{"formula": "RuGa4", "sg": "Im-3m", "xc": "r2SCAN+rVV10", "density [g/cc]": 6.91, "energy relative to competing phases [meV atom⁻¹]": 134, "cohesive energy of the solid [eV atom⁻¹]": 3.93, "DOS at EF [per eV per atom]": 0.51}
{"formula": "W2CrScBa4O12", "sg": "#166", "xc": "SCAN", "density [g/cc]": 7.60, "DOS at EF [per eV per atom]": 0.18}
{"formula": "ZnNi3N", "sg": "#194", "xc": "r2SCAN", "density [g/cc]": 8.14, "energy relative to competing phases [meV atom⁻¹]": 83, "cohesive energy of the solid [eV atom⁻¹]": 4.13, "DOS at EF [per eV per atom]": 0.61}
{"formula": "MgLa3", "sg": "#194", "xc": "r2SCAN", "density [g/cc]": 5.40, "energy relative to competing phases [meV atom⁻¹]": 34, "cohesive energy of the solid [eV atom⁻¹]": 3.42, "DOS at EF [per eV per atom]": 1.28}
{"formula": "Tc2BaB2", "sg": "#139", "xc": "PBEsol", "density [g/cc]": 6.44, "energy relative to competing phases [meV atom⁻¹]": 282, "DOS at EF [per eV per atom]": 0.43}
{"formula": "Fe2CuP2N5", "sg": "#36", "xc": "r2SCAN+rVV10", "density [g/cc]": 5.09, "energy relative to competing phases [meV atom⁻¹]": -18, "cohesive energy of the solid [eV atom⁻¹]": 4.84}
{"formula": "AlZr2C MAX phase", "xc": "r2SCAN", "density [g/cc]": 5.29, "energy relative to competing phases [meV atom⁻¹]": 47, "cohesive energy of the solid [eV atom⁻¹]": 6.39, "DOS at EF [per eV per atom]": 0.29, "experiment": "density = 5.3 g/cm³ (theoretical density from lattice parameters)"}
{"formula": "BiLa5SrSe7", "sg": "#1", "xc": "r2SCAN", "density [g/cc]": 6.47, "energy relative to competing phases [meV atom⁻¹]": 23, "cohesive energy of the solid [eV atom⁻¹]": 5.14}
{"formula": "Mg2TeS", "sg": "#160", "xc": "r2SCAN+rVV10", "density [g/cc]": 3.14, "energy relative to competing phases [meV atom⁻¹]": 97, "cohesive energy of the solid [eV atom⁻¹]": 3.57}
{"formula": "NaCl-type tin telluride", "xc": "r2SCAN+rVV10", "density [g/cc]": 6.46, "energy relative to competing phases [meV atom⁻¹]": -39, "cohesive energy of the solid [eV atom⁻¹]": 3.27, "DOS at EF [per eV per atom]": 0.00, "experiment": "density = 6.48 g/cm³, cohesive energy = 568 kJ/mol (heats of formation)"}
{"formula": "MoIn2S2", "sg": "#194", "xc": "rVV10", "density [g/cc]": 5.65, "energy relative to competing phases [meV atom⁻¹]": 48, "DOS at EF [per eV per atom]": 0.32}
{"formula": "W4Ta5B2", "sg": "#59", "xc": "r2SCAN", "density [g/cc]": 17.06, "energy relative to competing phases [meV atom⁻¹]": 19, "cohesive energy of the solid [eV atom⁻¹]": 8.02, "DOS at EF [per eV per atom]": 0.42}